Within rev-vdW-DF2, PF3 adsorbed on Ni-terminated δ-Ni2Si(100) (axes b < a < c) precovered with 8.6 SiCl per nm² (1.05 nm² cell) (remark: the layer rearranges into a lower form than its reference) is found to have a F-P bond length within the adsorbate of 1.59 Å.